{"formula": "AgAuCuMg3Y3", "sg": "P3, trigonal", "case": "neutral antisite Ag on the Mg sublattice (Ag_{Mg}), 27-atom supercell, elemental reference states", "xc": "GGA-PBEsol", "energy of formation [eV]": -0.08}
{"formula": "Ga3Al2P5", "sg": "C2", "case": "(100) surface, 8.6 Å film", "xc": "r²SCAN", "calculated minimum direct band gap [eV]": 1.424}
{"formula": "intermetallic Ta4FeZn(101) surface", "sg": "P4/mcc, tetragonal", "case": "7.8 Å thick film", "xc": "HSE12", "density of electronic states g(E) within roughly 0.2 eV on either side of the Fermi level [states/eV per atom]": 0.562}
{"formula": "SrGd2O4", "sg": "Fd-3m", "case": "neutral Gd-on-Sr antisite, 28-atom cell", "xc": "HSE", "calculated largest spacing between adjacent energy levels near the Fermi level [eV]": 4.496, "calculated HOMO-LUMO gap [eV]": 0.000}
{"formula": "calcium iron carbide CaFeC", "sg": "P4/nmm, tetragonal", "xc": "GGA-PBEsol", "B0 [GPa]": 68}
{"formula": "intermetallic HfPt2Pb", "sg": "P4/mmm, tetragonal", "xc": "RPA@r²SCAN", "remark": "doubtful: the cell and its end members may not have kept one structure", "excess enthalpy over a mechanical mixture of Pm-3m Hf3Pb and Pm-3m Pt3Pb [meV/atom]": -291.5}
{"formula": "barium lead titanium oxide BaPb2Ti3O9", "sg": "Pm, monoclinic", "case": "neutral missing O atom (V_{O}) (site 4 of 9), periodic cell with 30 atoms", "xc": "r²SCAN", "average outward breathing displacement of the defect's nearest neighbours [Å]": 0.163, "max. displacement of host atoms [Å]": 0.178}
{"formula": "intermetallic TiCr2", "sg": "Fd-3m, cubic", "xc": "TM", "density of electronic states g(E) within roughly 0.4 eV on either side of the Fermi level [states/eV per atom]": 0.639}
{"formula": "hafnium zirconium vanadium nitride Hf3Zr2VN6", "sg": "P4mm, tetragonal", "case": "neutral missing N atom (Va_{N}) (site 4 of 6), periodic cell with 48 atoms", "xc": "HSE", "remark": "not the ground state", "largest on-site spin moment [μ_B]": 2.093}
{"formula": "lutetium palladium silicide LuPd2Si2", "sg": "I4/mmm, tetragonal", "case": "neutral Pd self-interstitial (Pd_{i}), 25-atom supercell, elemental reference states", "xc": "vdW-DF-cx", "remark": "doubtful: it includes the strain energy of another functional's geometry", "energy of formation [eV]": 1.28}
{"formula": "PbVO3Cl", "sg": "Pnma", "case": "(001) surface, 10.7 Å film", "xc": "r²SCAN+rVV10", "ionisation energy [eV]": 7.53}
{"formula": "intermetallic Ba3Pd7In2", "case": "thin (100)-oriented layer, ~14 Å thick, indexed on the ordered crystal's axes, outermost In replaced by Al", "xc": "r²SCAN", "remark": "doubtful: a label or description may not fit the structure that was computed", "density of electronic states g(E) within roughly 0.2 eV on either side of the Fermi level [states/eV per atom]": 0.439}
{"formula": "As2Ba2Mn3O2", "sg": "I4/mmm, tetragonal", "xc": "r²SCAN", "remark": "not the ground state; doubtful: it relaxed to a cell whose proportions differ from the given one's by over 8%", "magnetic moment [μ_B/atom]": 1.59}
{"formula": "Sc3In3Al2N8", "sg": "P3m1", "case": "neutral Sc-on-Al antisite (site 1 of 2), 32-atom cell", "xc": "r²SCAN", "average outward breathing displacement of the defect's nearest neighbours [Å]": 0.148, "max. displacement of host atoms [Å]": 0.157}
{"formula": "Sr2Zn2Sb2O", "sg": "P63/mmc", "case": "neutral Sr interstitial, 42-atom cell, from the pure elements", "xc": "r²SCAN+D3(BJ)-ATM", "remark": "doubtful", "energy of formation [eV]": 2.06}
{"formula": "NaSSeY(11-20) surface", "sg": "R3m, rhombohedral", "case": "4.0 Å thick film", "xc": "HSE", "calculated energy gap [eV]": 3.81}
{"formula": "AgAl4Cu3Pt2Rh2Ti4", "sg": "I-42m, tetragonal", "xc": "r²SCAN", "enthalpy of formation [eV/atom]": -0.68}
{"formula": "MgRh2Al", "sg": "Fm-3m", "case": "neutral O interstitial, 32-atom cell, from the pure elements", "xc": "MACE-MPA-0 (machine-learned potential)", "energy of formation [eV]": 0.51}
{"formula": "In4PAsSb2", "sg": "P3m1", "case": "(11-20) surface, 11.0 Å film", "xc": "HSE", "calculated energy gap [eV]": 1.22}
{"formula": "AlAs4GaMgSn", "sg": "I-4, tetragonal", "xc": "B1WC", "calculated energy gap [eV]": 1.61}
{"formula": "CdSnSiO5", "sg": "C2/c", "case": "Al substituting for Si, 1 in 4", "xc": "GGA-PBEsol", "total spin magnetic moment of the cell [μ_B]": 1, "largest on-site spin moment [μ_B]": 0.118}
{"formula": "Fe2NiAs", "sg": "I-4", "case": "(100) surface, 9.1 Å film", "xc": "GGA-PBEsol", "density of electronic states g(E) within roughly 0.2 eV on either side of the Fermi level [states/eV per atom]": 0.919, "spin polarization around the Fermi energy [%]": -42.90, "largest on-site spin moment [μ_B]": 2.683}
{"formula": "intermetallic V4Cr3(010) surface", "sg": "Cm, monoclinic", "case": "7.2 Å thick film", "xc": "r²SCAN", "work function Φ [eV]": 3.96}
{"formula": "LiInI4O12", "case": "Ti substituting for I (site 2 of 2) in a sheet, 1 in 8", "xc": "HSE", "remark": "doubtful", "calculated largest spacing between adjacent energy levels near the Fermi level [eV]": 3.191}
{"formula": "yttrium niobium iron silicide Y2NbFeSi2", "sg": "P-4m2, tetragonal", "case": "Ru-on-Fe substitution (Ru_{Fe}), on 1 of 4 sublattice sites", "xc": "GGA-PBEsol", "density of electronic states g(E) within roughly 0.4 eV on either side of the Fermi level [states/eV per atom]": 0.872, "spin polarization around the Fermi energy [%]": -1.00, "total spin magnetic moment of the cell [μ_B]": 2.061, "largest on-site spin moment [μ_B]": 1.718}
{"formula": "AgCu3", "sg": "P4/mmm", "xc": "PET-OMAD-S (machine-learned potential)", "V/N [Å3/atom]": 12.7}
{"formula": "Cd2MgSSe2(11-20) surface", "sg": "P3m1, trigonal", "case": "9.7 Å thick film", "xc": "HSE", "ionisation energy [eV]": 5.35}
{"formula": "magnesium hafnium oxide MgHf2O5", "sg": "Cmcm, orthorhombic", "case": "(010)-oriented surface, 10.3 Å thick film", "xc": "LDA", "calculated energy gap [eV]": 3.39}
{"formula": "Al2As4Ga3Sb", "sg": "Cm, monoclinic", "xc": "PET-OMAD-S (machine-learned potential)", "V/N [Å3/atom]": 23.9}
{"formula": "INbO2", "case": "Br-on-I substitution (Br_{I}) in a sheet, Br doping level: 12.5%", "xc": "HSE", "remark": "doubtful", "ionisation energy [eV]": 6.45}
{"formula": "intermetallic V8Ni(100) surface", "sg": "I4/mmm, tetragonal", "case": "8.7 Å thick film", "xc": "MEAM (force field)", "surface formation energy [J/m2]": 2.59}
{"formula": "intermetallic Y5AgZn2", "sg": "Fmmm, orthorhombic", "case": "neutral missing Y atom (V_{Y}) (15-fold site), 32-atom supercell, elemental reference states", "xc": "BEEF-vdW", "remark": "doubtful: it includes the strain energy of another functional's geometry", "energy of formation [eV]": 2.05}